Calculated properties

When Ru impurity at the bcc-Mo Σ11(332)[1-10] STGB (areal solute density 1/0.93 nm⁻²) is calculated with r2SCAN (remark: not checked against measurements), the free-surface segregation energy from a substitutional site in bulk Mo (negative if bound) (solute at its most stable site on either fracture surface) is -0.78 eV.